First-principles data

According to MS1, LuTiAl6 (P-6m2) has a density of electronic states g(E) within roughly 0.2 eV on either side of the Fermi level of 0.421 states/eV per atom.